Computed values

1. zinc-blende ZnSe in F-43m, Li on Zn's site next to a vacancy of Zn, charge -1, Cs symmetry, local vibrational mode: the 2nd highest of 2: r2SCAN fraction of the mode's kinetic energy localized on the defect's Li atom 0.93, fraction of the mode's kinetic energy on a Se atom 2.51 Å from the defect's Li atom 0.03, angular deviation from ⟨100⟩ of the motion of the lithium atom in the defect 24 degrees
2. MoO₂I₂* on NH-precovered Mo(321), 12.6 NH nm⁻², A = 1.11 nm²: rev-vdW-DF2 (remark: this method missed its lab check on clean surfaces; it may split as it lands; the clean surface was searched harder than the layer) adsorption energy relative to that on the clean surface (positive = destabilized) 3.00 eV